{"formula": "vanadia (V2O5)", "sg": "C2/m", "case": "temperature: 300 K", "xc": "r²SCAN+rVV10", "cubic-to-harmonic force ratio in percent at classical thermal displacements": 16, "percent 4-phonon contribution to τ⁻¹ of heat-carrying phonons": 12, "percentage of lattice thermal conductivity from wave-like tunnelling": 4}
{"formula": "BaSrZnS3", "sg": "Pnma", "case": "temperature: 600 K", "xc": "r²SCAN+rVV10", "cubic-to-harmonic force ratio in percent at classical thermal displacements": 27, "percent 4-phonon contribution to τ⁻¹ of heat-carrying phonons": 9, "percentage of lattice thermal conductivity from wave-like tunnelling": 16}
{"formula": "Sr4SbPO", "sg": "I4mm", "case": "temperature: 300 K", "xc": "r²SCAN+rVV10", "cubic-to-harmonic force ratio in percent at classical thermal displacements": 17, "percent 4-phonon contribution to τ⁻¹ of heat-carrying phonons": 19, "percentage of lattice thermal conductivity from wave-like tunnelling": 8}
{"formula": "scandium digermanide (ScGe2)", "sg": "Cmcm", "case": "temperature: 600 K", "xc": "DFT-r2SCAN", "cubic-to-harmonic force ratio in percent at classical thermal displacements": 27, "percent 4-phonon contribution to τ⁻¹ of heat-carrying phonons": 14, "percentage of lattice thermal conductivity from wave-like tunnelling": 6}
{"formula": "LuCuO2", "sg": "P63/mmc", "case": "temperature: 600 K", "xc": "DFT-r2SCAN", "cubic-to-harmonic force ratio in percent at classical thermal displacements": 27, "percent 4-phonon contribution to τ⁻¹ of heat-carrying phonons": 22, "percentage of lattice thermal conductivity from wave-like tunnelling": 2}
{"formula": "Na2MnCr2Se6", "sg": "C2/m", "case": "temperature: 600 K", "xc": "DFT-r2SCAN", "cubic-to-harmonic force ratio in percent at classical thermal displacements": 27, "percent 4-phonon contribution to τ⁻¹ of heat-carrying phonons": 18, "percentage of lattice thermal conductivity from wave-like tunnelling": 18}
{"formula": "CrSnAsO6", "sg": "P42nm", "case": "temperature: 300 K", "xc": "r²SCAN+U", "cubic-to-harmonic force ratio in percent at classical thermal displacements": 12, "percent 4-phonon contribution to τ⁻¹ of heat-carrying phonons": 3, "percentage of lattice thermal conductivity from wave-like tunnelling": 1}
{"formula": "BaNi2(PO4)2", "sg": "R-3", "case": "temperature: 600 K", "xc": "r²SCAN+U", "cubic-to-harmonic force ratio in percent at classical thermal displacements": 19, "percent 4-phonon contribution to τ⁻¹ of heat-carrying phonons": 15, "percentage of lattice thermal conductivity from wave-like tunnelling": 15}
{"formula": "AgScCr2O8", "sg": "I-4m2", "case": "temperature: 300 K", "xc": "DFT-r2SCAN", "cubic-to-harmonic force ratio in percent at classical thermal displacements": 15, "percent 4-phonon contribution to τ⁻¹ of heat-carrying phonons": 21, "percentage of lattice thermal conductivity from wave-like tunnelling": 34}
{"formula": "SrSc2Si3O10", "sg": "P21/m", "case": "temperature: 300 K", "xc": "DFT-r2SCAN", "cubic-to-harmonic force ratio in percent at classical thermal displacements": 14, "percent 4-phonon contribution to τ⁻¹ of heat-carrying phonons": 7, "percentage of lattice thermal conductivity from wave-like tunnelling": 9}
{"formula": "NiPt2O6", "sg": "P-31m", "case": "temperature: 300 K", "xc": "r²SCAN+U", "cubic-to-harmonic force ratio in percent at classical thermal displacements": 13, "percent 4-phonon contribution to τ⁻¹ of heat-carrying phonons": 5, "percentage of lattice thermal conductivity from wave-like tunnelling": 1}
{"formula": "RaAl4S7", "sg": "Pmn21", "case": "temperature: 300 K", "xc": "DFT-r2SCAN", "cubic-to-harmonic force ratio in percent at classical thermal displacements": 17, "percent 4-phonon contribution to τ⁻¹ of heat-carrying phonons": 13, "percentage of lattice thermal conductivity from wave-like tunnelling": 15}
{"formula": "TaMnCoGa", "sg": "F-43m", "case": "temperature: 300 K", "xc": "DFT-r2SCAN", "cubic-to-harmonic force ratio in percent at classical thermal displacements": 10, "percent 4-phonon contribution to τ⁻¹ of heat-carrying phonons": 4, "percentage of lattice thermal conductivity from wave-like tunnelling": 0.00}
{"formula": "ScRuSbO6", "sg": "P42nm", "case": "at 300 K", "xc": "DFT-r2SCAN", "cubic-to-harmonic force ratio in percent at classical thermal displacements": 14, "percent 4-phonon contribution to τ⁻¹ of heat-carrying phonons": 3, "percentage of lattice thermal conductivity from wave-like tunnelling": 2}
{"formula": "bismuth scandium oxide (BiScO3)", "sg": "R-3", "case": "temperature: 300 K", "xc": "DFT-r2SCAN", "cubic-to-harmonic force ratio in percent at classical thermal displacements": 15, "percent 4-phonon contribution to τ⁻¹ of heat-carrying phonons": 19, "percentage of lattice thermal conductivity from wave-like tunnelling": 29}
{"formula": "Na3Mg2P5O16", "sg": "P2/c", "case": "temperature: 600 K", "xc": "DFT-r2SCAN", "cubic-to-harmonic force ratio in percent at classical thermal displacements": 19, "percent 4-phonon contribution to τ⁻¹ of heat-carrying phonons": 31, "percentage of lattice thermal conductivity from wave-like tunnelling": 65}
{"formula": "Sr6UO8", "sg": "Fm-3m", "case": "temperature: 300 K", "xc": "r²SCAN+U", "cubic-to-harmonic force ratio in percent at classical thermal displacements": 16, "percent 4-phonon contribution to τ⁻¹ of heat-carrying phonons": 7, "percentage of lattice thermal conductivity from wave-like tunnelling": 8}
{"formula": "NaNd3GeS7", "sg": "P63", "case": "temperature: 300 K", "xc": "DFT-r2SCAN", "cubic-to-harmonic force ratio in percent at classical thermal displacements": 17, "percent 4-phonon contribution to τ⁻¹ of heat-carrying phonons": 4, "percentage of lattice thermal conductivity from wave-like tunnelling": 10}
{"formula": "genthelvite (Zn4Be3Si3O12S)", "case": "temperature: 600 K", "xc": "DFT-r2SCAN", "cubic-to-harmonic force ratio in percent at classical thermal displacements": 20, "percent 4-phonon contribution to τ⁻¹ of heat-carrying phonons": 10, "percentage of lattice thermal conductivity from wave-like tunnelling": 8}
{"formula": "MgCdO2", "sg": "R-3m", "case": "temperature: 600 K", "xc": "DFT-r2SCAN", "cubic-to-harmonic force ratio in percent at classical thermal displacements": 24, "percent 4-phonon contribution to τ⁻¹ of heat-carrying phonons": 15, "percentage of lattice thermal conductivity from wave-like tunnelling": 11}
{"formula": "ScInS3", "sg": "P21/m", "case": "temperature: 300 K", "xc": "r²SCAN+rVV10", "cubic-to-harmonic force ratio in percent at classical thermal displacements": 19, "percent 4-phonon contribution to τ⁻¹ of heat-carrying phonons": 26, "percentage of lattice thermal conductivity from wave-like tunnelling": 10}
{"formula": "RbSr4(BO3)3", "sg": "Ama2", "case": "temperature: 600 K", "xc": "DFT-r2SCAN", "cubic-to-harmonic force ratio in percent at classical thermal displacements": 21, "percent 4-phonon contribution to τ⁻¹ of heat-carrying phonons": 21, "percentage of lattice thermal conductivity from wave-like tunnelling": 52}
{"formula": "In2Ga3As3S3", "sg": "Pmm2", "case": "at 300 K", "xc": "r²SCAN+rVV10", "cubic-to-harmonic force ratio in percent at classical thermal displacements": 18, "percent 4-phonon contribution to τ⁻¹ of heat-carrying phonons": 28, "percentage of lattice thermal conductivity from wave-like tunnelling": 2}
{"formula": "Rb2TiP2", "sg": "Ibam", "case": "temperature: 600 K", "xc": "r²SCAN+rVV10", "cubic-to-harmonic force ratio in percent at classical thermal displacements": 29, "percent 4-phonon contribution to τ⁻¹ of heat-carrying phonons": 21, "percentage of lattice thermal conductivity from wave-like tunnelling": 17}